formula  system  method  remark  result
polar orthorhombic (Pca21) HfO2 with Mg on 3.12% of the cation sites and compensating vacancies on 1.56% of the O sites  (111) film at 0% biaxial strain, one quasi-random Hf31MgO63 cell, lowest unconstrained path found for polarization reversal in 32 formula units  r2SCAN+rVV10  -  average volume per cation in the transition-state structure 33.80 Å³; calculated E_g (at the transition state) 4.46 eV
aqueous reaction with reactants SiH(OH)(CH3)(SiH3) and H2O and products Si(OH)2(CH3)(SiH3) and H2  1 M in pure H2O, no dissociation, no explicit solvent waters  PBE0-D3(BJ)/SMD//B3LYP-D4  checked against only a few measurements  Gibbs free energy of reaction at 25 °C -76.2 kJ/mol